Simulation summary

[r²SCAN+rVV10] clean p(2×2)-reconstructed Ge(100) surface with asymmetric dimers, reaction PCl3 → PCl2* + Cl*, cell footprint 1.28 nm²: dTS(P–Ge) of the bond formed in the reaction = 2.90 Å, dTS(Cl–Ge) of the bond formed in the reaction = 3.06 Å, dTS(P–Cl) of the bond cleaved in the reaction = 2.17 Å, minimum possible magnitude of the transition state's imaginary frequency = 48 cm⁻¹, ZPE contribution to the energy of the transition state measured from the separated reactants = 0.00 eV